DFT results

We ran PBEsol ΔSCF on r²SCAN+rVV10 geometries on a Cl atom (bonded to Mo, and to 3 Mo of the surface) of intact adsorbed MoO2Cl2 on bare (110)-oriented molybdenum surface (adsorption density 0.89 nm⁻²) (remark: its lab check passed, but had no case like this; partly dissociated, with a bond stretched by over 18%; at best metastable, as a reacted form is lower) and found that its Cl 2p3/2 core-level binding energy (CLBE, Fermi-level reference, aligned to one measured peak) is 199.56 eV.

When formation of cyclo[CH₂CH₂CH₂CHCHCH]* and H* from cyclo[CH₂CH₂CH₂CH₂CHCH]* on the TiN(100) facet with N/Ti termination is calculated with RPBE//rev-vdW-DF2 (remark: not checked against measurements), the reaction energy at infinite separation of the adsorbed species is 0.89 eV.

We ran harmonic transition-state theory on optB88-vdW//rev-vdW-DF2 on the reaction Rh(CH3CH(CH2)CH3)F3* → Rh(CH3CH(CH2)CH3)F2* + F* on Al/Rh-terminated RhAl(110) (remark: the same calculation in rev-vdW-DF2 missed its lab check on barriers) and found that its log10 of the forward rate constant in s⁻¹ at 200 °C is 9.8, its log10 of the forward rate constant in s⁻¹ at 300 °C is 10.4, its log10 of the forward rate constant in s⁻¹ at 400 °C is 10.9 and its log10 of the site-normalized backward rate constant in s⁻¹ at unit coverages, 300 °C is 9.3.

We ran r²SCAN with semicore states on an O atom (bonded to 1 In, 1 Ga and 1 Zn at 1.82 to 2.24 Å) in amorphous phase of In-Ga-Zn-O with 2:2:1 cation stoichiometry (defect-free, melt-quenched sample 1) (remark: such values missed their lab check; a learned potential made the glass) and found that its NQCC C_Q for ¹⁷O is 6.46 MHz.

We ran r²SCAN+rVV10 on the reaction SiH3(g) + H* → SiH4(g) (abstraction by a radical) at a surface C atom at a step's edge on H-covered 4H-SiC(0001) surface with steps one bilayer high (slab model with a 2.62 nm² lateral cell) (remark: this method missed its lab check on barriers; a barrierless path may exist) and found that its activation barrier relative to the adsorbed state is 0.65 eV, its transition-state energy relative to the separated reactants is 0.44 eV, its reverse barrier from the adsorbed products is 0.22 eV and its energetic span of the reaction path, desorption included (largest rise from any state to a later one) is 0.65 eV.

We ran detailed balance with unit sticking on optB88-vdW//rev-vdW-DF2 on CF₃CHO adsorbed on the Rh (111) facet (remark: the same calculation in rev-vdW-DF2 missed its lab check on binding energies) and found that its log10(k_des/s⁻¹) at 200 °C is 5.1, its log10(k_des/s⁻¹) at 300 °C is 7.4 and its log10(k_des/s⁻¹) at 400 °C is 8.9.

When an O atom (bonded to 2 In and 1 Ga; to 2 In and 2 Ga without the defect; 2.44 Å from the defect) at interstitial H (charge -1; as H on metal; nearest metals Ga at 1.5 Å, In at 1.9 Å, In at 3.1 Å, Ga at 3.2 Å and Ga at 3.2 Å) in non-crystalline In-Ga oxide of metal composition In:Ga = 1:1 is calculated with LAK on r²SCAN geometries (remark: such values missed their lab check; a learned potential made the glass; usually not the lowest form at this charge), the NQCC C_Q for ¹⁷O is 5.13 MHz.

We ran r²SCAN+rVV10 on AlMeCl2 adsorbed on bare Co(0001) (coverage 1.19 per nm², reacted: split into AlCH3 (on Co) and 2 × Cl (on Co), 2 Al-Cl bonds opened) and found that its Bader charge of the adsorbate, summed over its original atoms is -0.02 e, its work function change upon adsorption is -0.46 eV and its adsorbate magnetic moment, Hirshfeld spin analysis, magnitude is 0.03 Bohr magnetons.

When Ce-doped polar orthorhombic Hf₀.₂₅Zr₀.₇₅O₂ (Pca2₁) with Ce on 6.25% of cation sites (σ = 0, Zr₂₃Hf₇Ce₂O₆₄ SQS (one configuration), monodomain, direction 1 = longest axis, direction 3 = +P defined from the fluorite structure) is calculated with DFT-LDA (remark: not checked against measurements), the stiffness coefficient C11 is 395 GPa, the stiffness coefficient C22 is 392 GPa, the stiffness coefficient C33 is 373 GPa, the stiffness coefficient C23 is 137 GPa, the stiffness coefficient C13 is 132 GPa and the stiffness coefficient C12 is 167 GPa.

We ran r²SCAN + T-matrix and Boltzmann transport on the B_{Ga} defect in zinc blende GaSb (F-43m, #216) (neutral charge state, defect density 1×10²⁰ cm⁻³) (remark: this method missed its lab check) and found that its average phonon-defect relaxation rate 1/τ at 0.5 THz, force-constant change only is 0.023 ns⁻¹, its average phonon-defect relaxation rate 1/τ at 1 THz, force-constant change only is 0.58 ns⁻¹, its average phonon-defect relaxation rate 1/τ at 1.5 THz, force-constant change only is 12 ns⁻¹, its average phonon-defect relaxation rate 1/τ at 2 THz, force-constant change only is 53 ns⁻¹ and its average phonon-defect relaxation rate 1/τ at 3 THz, force-constant change only is 5.8 ns⁻¹.

When the tetragonal P42/nmc phase of Hf₀.₅Zr₀.₅O₂ with Al on 6.25% of the cation sublattice, 1.56% of O sites vacant for charge compensation and a further 3.12% vacant without compensation (zero stress, one Hf₁₅Zr₁₅Al₂O₆₁ special quasirandom structure (SQS)) is calculated with DFT (PBEsol) (remark: not checked against measurements), the smallest pseudocubic lattice constant is 5.032 angstrom, the length of the middle pseudocubic axis is 5.037 angstrom and the longest pseudocubic lattice parameter is 5.150 angstrom.

When the Nᵢ defect in m-HfO₂ (charge +1, atom: O with 1 N at 1.47 Å and 3 Hf at 2.13 to 2.36 Å, 1.5 Å from the defect) is calculated with DFT (r2SCAN), the QTAIM atomic charge of O in the ground state is -0.93 e and the change in O Bader charge relative to the perfect crystal is 0.36 e.

We ran DFT (r2SCAN) on Rh_Ti at the unstable stacking fault along the 1/3[-12-10] slip path on (10-10) in Ti (P6₃/mmc, #194) (remark: this method probably overstates the magnetism) and found that its magnetic moment of Rh at the site nearest the fault plane is 0.04 Bohr magnetons and its local magnetic moment on Rh in the bulk-like region away from the fault is 0.01 Bohr magnetons.

When CH₃NH* dissociation to CH₂NH* + H* at the (111) surface of nickel is calculated with rev-vdW-DF2, the transition-state C–H bond length for the bond being broken is 1.55 angstrom, the magnitude of the imaginary frequency at the transition state in the rigid-slab approximation is 966 1/cm, the net atomic Bader charges summed over the adsorbate in the transition state is -0.40 e and the ZPE difference between transition state and initial state is -0.18 eV.

We ran RPBE//rev-vdW-DF2 on adsorbed CH₃C(CH)CH on Si-terminated Mo₃Si(110) (remark: the same calculation in rev-vdW-DF2 missed its lab check) and found that its formation energy w.r.t. CH₄(g) + H₂(g) is 4.44 eV.

We ran rev-vdW-DF2//r²SCAN+rVV10 on adsorbed SiH₄ on hydroxylated bixbyite-type Y₂O₃(111), 3.1 bridging OH/nm² (molecular adsorption, coverage 0.52 nm⁻²) (remark: not checked against measurements) and found that its E_ads (negative for stable adsorption) is -0.64 eV.